compound	functional	remark	activation barrier from the separately adsorbed reactants [eV]
the reaction Mo(OH)Cl4* + H* → MoCl4* + H2O* on Mo(321)	optB88-vdW//rev-vdW-DF2	the same calculation in rev-vdW-DF2 missed its lab check; only an estimate, as no saddle converged; the top lies below the separated reactants or products	0.52
the reaction RuHCl(CO)3* + H* → RuCl(CO)3* + H2* on Ru(0001)	optB88-vdW//rev-vdW-DF2	the same calculation in rev-vdW-DF2 missed its lab check; a ligand is bound by another atom than usual; only an estimate, as no saddle converged	0.89